First-principles data

C7H7IN2O3 (P-1, no. 2) was studied in r2SCAN+rVV10, where its electron effective mass at 2° from [101] equals 1.3 m₀, its electron effective mass at 8° from [10−1] equals 11 m₀ and its electron effective mass at 8° from the normal to the ac plane equals 46 m₀. Within HSE06, CoCuGeS4 (Imma, no. 74) is found to have a computed energy band gap of 0.9 eV. Al3CoLa3Ge2 (P-62m, no. 189) was studied in r²SCAN, where its magnitude of the Co quadrupole coupling constant equals 55.1 MHz, its highest ν_NQR(Co) equals 11.8 MHz, its principal component of the electric field gradient at the aluminum site equals -2.30 ×10²¹ V/m², its ηQ(Al) equals 0.10, its magnitude of the Al quadrupole coupling constant equals 8.15 MHz and its highest ν_NQR(Al) equals 2.44 MHz. Within r2SCAN+rVV10, OsO2F3 (Pc, no. 7) is found to have a hole effective mass mh* at 6° to the [101] axis of 38 m₀ and an effective hole mass parallel to b of 44 m₀. Within r²SCAN, TlNiPu2S4 (Cmcm) is found to have a density of states at the Fermi level with spin-orbit coupling of 0.53 per eV per atom. Within r2SCAN+rVV10, C2H8Br2N2Zn (Ima2, no. 46) is found to have an electron mass parallel to the c-axis of 0.71 m₀, a me* along a of 0.81 m₀ and a me* along b of 2.0 m₀. Within HSE06, K2H2Se (C2/c, no. 15) is found to have a computed smallest valence-to-conduction band separation at the same k-point of 4.56 eV and a computed energy gap including spin-orbit interaction of 4.47 eV. Within r²SCAN, GaMnLa3S7 (P6_3, no. 173) is found to have a B0 of 60 GPa. Mn4ScP2 (P4_2/mnm, no. 136) was studied in r²SCAN, where its largest local spin moment inside an integration sphere equals 2.71 μ_B, its splitting between spin-up and spin-down bands averaged over the top 1 eV of filled states equals 0.068 eV, its avg. spin splitting (CBM to CBM + 1 eV) equals 0.062 eV and its energy of the lowest competing magnetic order relative to the lowest altermagnetic order equals 31 meV per magnetic atom. Within r2SCAN+rVV10 shifted to the HSE06 gap, RuTl2Br6 (C2/m, no. 12) is found to have a refractive index n (λ → ∞) of 2.49, an electronic dielectric constant of 6.20, an optical constant n at 589 nm of 3.09, a static electronic birefringence of 0.106, a birefringence value (Δn) at λ = 589 nm of 0.380 and a direct-transition absorption onset at α = 1 × 10⁴ cm⁻¹ of 1.49 eV. Within r²SCAN, Zn2AgPt9 (P4/mmm, no. 123) is found to have a ΔHf of -0.2 eV atom⁻¹. Bi3RbO4Cl2 (Amm2, no. 38) was studied in r²SCAN, where its Eg (r2SCAN, no SOC) equals 2.98 eV.